Simulation summary

Formula & Space group & System & Theory & Result \\
\hline
AgLi$_6$BiO$_6$ & No. 166 & - & revPBE+D3(BJ) & harmonic mean of the directional hole effective masses 1.782 m_0 \\
Cd$_3$Hg$_3$SSe$_5$ & No. 156 & - & LAK & theoretical energy gap 0.2 eV \\
Sn$_2$CTe$_2$ & No. 139 & - & LDA & theoretical energy gap 0.0 eV \\
nickel oxide (NiO) & No. 166 & - & WC & electron band mass 0.94 m_0 \\
SnGe$_2$O$_6$ & No. 5 & -2.4% biaxial strain in the (001) plane & HSE06@PBE & theoretical energy gap 4.5 eV \\
YScSi$_2$O$_7$ & No. 5 & - & PBEsol & average of the 6 shortest interatomic distances from the Sc site 2.114 Å \\
Ni$_2$PdIn$_3$ & No. 65 & at 3 GPa & r²SCAN & D(E) averaged from about 0.2 eV below to about 0.2 eV above E$_F$ 0.456 states/eV per atom \\
ceria (CeO$_2$) & - & +2% uniaxial strain along [110] & PBE & elastic strain energy 2.416 meV/atom; uniaxial normal stress (compression negative) 2.888 GPa \\